Computed values

Within r2SCAN-D4//PBE0-D3(BJ), the gas-phase reaction Al(iPr)3 + HF → Al(iPr)2F + C3H8 is found to have a ΔH<sub>rxn</sub> at 298 K of -216.9 kJ mol⁻¹.
Within ωB97M(2)//PBE0-D3(BJ), the gas-phase reaction MoH2Cp2 → MoH2Cp + Cp (remark: not checked against measurements; far from the other functionals; a ground state's spin is unsure) is found to have a Δ<sub>r</sub>H(298 K) of 544.6 kJ mol⁻¹.
Within PW6B95-D3(BJ)//ωB97X-D3(BJ), AlH(CH<sub>3</sub>)<sub>2</sub> + Al(C<sub>2</sub>H<sub>5</sub>)<sub>3</sub> → AlH(C<sub>2</sub>H<sub>5</sub>)(CH<sub>3</sub>) + Al(C<sub>2</sub>H<sub>5</sub>)<sub>2</sub>(CH<sub>3</sub>) (gas-phase ligand exchange) (remark: not checked against measurements) is found to have a Δ<sub>r</sub>H(298 K) of -0.1 kJ mol⁻¹.
Within r2SCAN-D4//PBE0-D3(BJ), the gas-phase reaction Al(C2H5)2(EtCp) → Al(EtCp) + CH3CH2CH2CH3 (remark: not checked against measurements) is found to have a Δ<sub>r</sub>H(298 K) of 34.7 kJ mol⁻¹.
Within PBE0-D3(BJ), the gas-phase reaction GaH2(NEt2) → GaH + HNEt2 (remark: not checked against measurements) is found to have a ΔH<sub>rxn</sub> at 298 K of 111.6 kJ mol⁻¹ and an entropy of reaction, ΔS<sub>rxn</sub> (T = 298 K, P = 1 bar) of 145 J/(mol K).
the gas-phase reaction TeH(OH) → Te + H2O was studied in ωB97M-V//PBE0-D3(BJ) (remark: not checked against measurements; spin-orbit coupling is treated only roughly), where its ΔH<sub>rxn</sub> at 298 K equals 28.5 kJ mol⁻¹, its Gibbs free energy change of the reaction at 298 K and 1 bar equals -1 kJ mol⁻¹, its Gibbs free energy change of the reaction at 500 K and 1 bar equals -21 kJ mol⁻¹ and its Gibbs free energy change of the reaction at 700 K and 1 bar equals -41 kJ mol⁻¹.
Within RPBE//PBE0-D3(BJ), the gas-phase reaction Rh(hfac)(CO)2 → Rh(CO)2 + hfac (hfac: hexafluoroacetylacetonate) (remark: not checked against measurements) is found to have a Δ<sub>r</sub>H(298 K) of 364.4 kJ mol⁻¹.
Within ωB97M-V//PBE0-D3(BJ), the gas-phase reaction GaMe2(NEtMe) → GaMe2(NHMe) + C2H4 (remark: not checked against measurements) is found to have a ΔH<sub>rxn</sub> at 298 K of 77.5 kJ mol⁻¹, a Gibbs free energy change of the reaction at 298 K and 1 bar of 29 kJ mol⁻¹, a Gibbs free energy change of the reaction at 500 K and 1 bar of -5 kJ mol⁻¹ and a Gibbs free energy change of the reaction at 700 K and 1 bar of -40 kJ mol⁻¹.